First-principles data

| Formula | Space group | Theory | Lowest formation energy of an AB + BA antisite defect pair [eV] |
|---|---|---|---|
| HgSn4S8 | R-3m | r2SCAN+rVV10 | 0.22 |
| LiBaSb (lithium barium antimonide) | P6₃/mmc, #194 | r2SCAN+rVV10 | 2.68 |